[rev-vdW-DF2] a-SiO₂ (4.1 OH/nm²), band of the bend of OH bonded to Si (mixed with the Si-O stretch of OH bonded to Si; motion of the slab's own bonds; the highest in wavenumber of 3 such; one mode per cell) at the reacting site before the step O-H* + O-MoOCl3* → (O)2MoOCl2* + HCl (earlier: MoOCl4 binds at O-H and loses Cl as HCl), A_cell = 1.5 nm² (remark: such values missed their lab check in r2SCAN+rVV10; one small patch, and a learned potential made the glass): harmonic vibrational frequency = 964 cm⁻¹